{"compound": "amorphous Sn56Ga22Zn13In9 oxide", "method": "DFT (r2SCAN)", "remark": "a learned potential made the glass", "static relative permittivity": 14.351}
{"compound": "amorphous In2O3–Ga2O3 (67 mol% In2O3, 33 mol% Ga2O3)", "method": "r²SCAN+rVV10", "remark": "a learned potential made the glass; this method failed its lab check; its conductivities tend to be low", "thermal conductivity at 100 K from Allen-Feldman theory [W/mK]": 0.433, "thermal conductivity at 150 K from Allen-Feldman theory [W/mK]": 0.565, "thermal conductivity at 200 K from Allen-Feldman theory [W/mK]": 0.654, "thermal conductivity at 250 K from Allen-Feldman theory [W/mK]": 0.715, "thermal conductivity at 400 K from Allen-Feldman theory [W/mK]": 0.808, "thermal conductivity at 500 K from Allen-Feldman theory [W/mK]": 0.836}